| formula | system | method | remark | C_Q(¹⁷O) [MHz] | η (EFG) |
|---|---|---|---|---|---|
| amorphous InGaZnO4 cooled from the melt at 3 K/ps | O atom (bonded to 1 In, 1 Ga and 1 Zn; 3.90 Å from the defect) at interstitial H (charge -1; as H on metal; nearest metals In at 1.8 Å, Zn at 1.9 Å, Zn at 2.1 Å, Zn at 2.3 Å and In at 3.2 Å) | r²SCAN | such values missed their lab check; a learned potential made the glass; usually not the lowest form at this charge; includes a lasting rearrangement of the glass | 5.07 | 0.52 |